Computed values

Crystal & Space group & Case & Method & Remark & Result \\
\hline
α-cristobalite SiO$_2$(101) with 4.9 single Si-OH groups per nm² & - & reaction O-H* + Ir(EtCp)(cod) → O-Ir(cod)* + EtCpH (first ligand exchange; cod = 1,5-cyclooctadiene), 1.63 nm² simulation cell & rev-vdW-DF2//r2SCAN+rVV10 & r2SCAN+rVV10 missed its lab check on barriers; the path ends above the lowest product, and the step's own rise may be far lower; the saddle may be that of another motion & overall energy barrier including desorption (largest rise from any state to a later one) 2.28 eV \\
monoclinic HfO$_2$ & P2$_1$/c, no. 14 & Sn–N defect pair (Sn$_\text{Hf}$–N$_\text{i}$), charge +2, spin 1/2, about C1 symmetry, nucleus: Hf with 7 O at 2.02 to 2.24 Å and 1 N at 2.60 Å, 2.6 Å from the atom with the most spin & HSE & - & Voronoi spin population of the atom 0.001 electrons \\
Ru & P6$_3$/mmc, no. 194 & S diffusing interstitially, highest-energy TS for 3D migration, S neighbors: 3 Ru & r²SCAN & - & vibrational quantum of S for the lower of two modes orthogonal to the reaction coordinate (rigid host) 78 meV; energy ħω of the higher of the two S modes transverse to the diffusion path (frozen lattice) 78 meV \\
α-Al2O3 & R-3c & Na on Al's site, net spin 2 μB at charge 0 and 1 μB at charge -1 & r²SCAN & less sure for a partly filled level; such values missed their lab check & effective harmonic phonon energy of the q = 0 potential energy curve in the 0/-1 configuration coordinate diagram 41 meV; energy released on relaxing charge state -1 from the equilibrium geometry of charge state 0 to its own 0.67 eV; Huang–Rhys factor S for relaxation in charge state -1 from the geometry of charge state 0 9.9; effective harmonic phonon energy of the q = -1 potential energy curve in the 0/-1 configuration coordinate diagram 43 meV; emission bandwidth at 0 K for electron capture by a center of charge 0 0.59 eV \\